{"compound": "Pt9GaSn2", "space_group": "P4/mmm", "method": "r2SCAN", "permittivity at 633 nm (ε1)": 11, "permittivity at 633 nm (ε2)": 48}